RPBE run on [001] asymmetric tilt Σ5 (110)/(7-10) GB of fcc-Al (remark: the same calculation in r2SCAN missed its lab check) finished: grain boundary energy = 0.526 J/m²
RPBE run on bcc W Σ13(510)[001] symmetric tilt GB (remark: the same calculation in r2SCAN missed its lab check) finished: grain boundary energy = 2.199 J/m²
r2SCAN run on Σ5 (740)/(810)[001] asymmetric tilt grain boundary in fcc Rh (remark: this method missed its lab check) finished: grain boundary energy = 1.558 J/m², excess volume per area = 0.35 Å
PBEsol run on twin boundary with (213) boundary plane in MoSi2 (C11b structure) (remark: not checked against measurements) finished: grain boundary energy = 1.014 J/m²
r2SCAN run on the Σ33 (441)[1-10] symmetric tilt grain boundary in CsCl-type RhAl (remark: not checked against measurements) finished: grain boundary energy = 1.609 J/m², excess volume per area = 0.42 Å
PBEsol run on Σ73 (11 -3 4)[11-2] symmetric tilt grain boundary in bcc Mo (remark: the same calculation in r2SCAN missed its lab check) finished: grain boundary energy = 2.112 J/m²
RPBE run on Σ49 (853)[-111] symmetric tilt grain boundary in fcc Cu (remark: the same calculation in r2SCAN missed its lab check) finished: grain boundary energy = 0.787 J/m²